Simulation summary

| crystal | symmetry | functional | calculated minimum direct band gap [eV] |
|---|---|---|---|
| Al2B3GaP6 | P3m1, No. 156 | HSEsol | 1.578 |